Simulation summary

According to PBEsol, a neutral Ge-site vacancy (V(Ge)) (site 1 of 2) in GeO4Si (Pmmm) (36-atom supercell) (remark: doubtful: the moment doesn't fit the electron count, so bands are partly filled on this k-mesh) has a total magnetization of the cell of 3.373 μB and a largest local magnetic moment (spin contribution) of 0.366 μB.

At the PBE level, the (001) rock-salt lead(II) telluride surface (Fm-3m) (16.1 Å thick layer) shows an ionisation energy of 4.7 eV. In the lab, PbTe (Fm-3m) shows an ionisation energy of 5 eV (sum of gap and electron affinity).

At the r2SCAN level, a (001) thin film of silver(I) chloride (≈11 Å thick, Ag → Cu substitution at the outermost Ag sites) shows an electron affinity of 4.5 eV.

At the r2SCAN level, the (100) Ge4Sn surface (C2/m) (H-passivated thin film, t = 12.1 Å) shows an ionisation energy of 4.6 eV.

According to PBE, Ge2Si2TiZr (C2) has a mean atomic volume of 17 Å3/atom.

According to WC, neutral interstitial Ge (Ge(i)) in GeS2SiZr2 (P-4m2) (24 atoms per supercell, pure elements as reference) (remark: doubtful: it includes the strain energy of another functional's geometry) has an E_form of 6.6 eV.

According to PET-OMAD-S+D3(BJ) (machine-learned potential), InN2Sc (P4/mmm) (remark: without LO-TO splitting) has a highest optical phonon frequency at Γ of 536 cm⁻¹.

According to PBE, the (10-10) MgSe2Zn surface (P63mc) (3.6 Å thick layer) has an avg. NN distance rNN of 2.427 angstrom, a height difference between the highest and lowest nuclei in the film of 2.470 angstrom and a smallest interatomic separation of 2.390 angstrom.

At the PET-MAD-S 1.6 (machine-learned potential) level, AgCuIn4 (I422) shows an E_form of 0.0 eV/atom.

According to PBE, P substituting for S (next to 2 Cd and 2 Zn) in Cd2ZnS3 (Imm2) (1 in 15) (remark: doubtful) has a total magnetization of the cell of 0.171 μB and a largest local magnetic moment (spin contribution) of 0.039 μB.

At the r²SCAN+D4 level, the (001) rock-salt aluminum arsenide surface (Fm-3m) (7.9 Å thick layer) shows a surface energy γ of 0.7 J m-2.

According to PBEsol, a neutral Zn antisite on the Ge site (Zn(Ge)) in LiNbO3-type zinc metagermanate (40-atom supercell) has an average outward breathing displacement of the defect's nearest neighbours of 0.116 angstrom and a displacement d_max of the most displaced host atom of 0.232 angstrom.

According to PET-OMat-S (machine-learned potential), Nb3P4Ta (C2) has a vt (polycrystal) of 3.826 km s⁻¹ and a Debye temperature from elastic wave velocities of 501.3 K.

According to r2SCAN, InN5Sc4 (C2/m) has a mean atomic volume of 12 Å3/atom.

According to HSE06@PBE, the (100) yttrium orthoaluminate surface (Pnma) (5.3 Å thick layer) has an ionisation energy of 7.0 eV.

At the WC level, the (110) Al3Rh surface (P4/mmm) (6.0 Å thick layer) shows a DOS within ~0.2 eV of EF of 0.643 states/eV per atom.

At the PBE+U level, CuLi2MoO8W (P1) (remark: doubtful: it includes the strain energy of another functional's geometry) shows an enthalpy of mixing ΔH_mix from the P-1 end members Li2CuW2O8 and Li2CuMo2O8 of 1.656 meV atom⁻¹.

At the PET-OMAD-S (machine-learned potential) level, La2S5Sn (Pbam) (remark: doubtful: it relaxed to a cell whose proportions differ from the given one's by over 8%) shows an E_form of -1.4 eV/atom.

At the LDA level, the (110) CN2Ti2Zr surface (I4mm) (6.5 Å thick layer) (remark: doubtful: it includes the strain energy of another functional's geometry) shows a surface energy γ of 1.8 J m-2.

At the r2SCAN level, a (110) thin film of aluminum (thickness ≈ 10 Å) shows a DOS within ~0.2 eV of EF of 0.476 states/eV per atom.

According to revTPSS, a nanosheet of GeP6Si5 (remark: doubtful: the result may have an error that comes from the set-up or the analysis) has an electron affinity of 4.0 eV.

According to HSE06@PBE, the (10-10) 2H-silicon carbide surface (H-passivated thin film, t = 5.4 Å) has a calculated VBM–CBM gap of 4.5 eV. Experiment gives bulk SiC (2H, P63mc) a band gap of 3.33 eV.

According to optB88-vdW, NbP2Ta (Imm2) has a DOS within ~0.4 eV of EF of 0.328 states/eV per atom.

According to PBEsol, a Ni atom occupying an Ir lattice site (Ni(Ir)) in Ir2Pd (I4/mmm) (-0.8% (001) epitaxial strain, dopant fraction 1/18) has a lattice parameter a of 2.699 angstrom, a lattice parameter c of 11.59 angstrom, a ⟨d⟩ from the doped site to its 12 NNs of 2.678 angstrom and an atomic volume change ΔΩ/Ω0 of -0.482 %.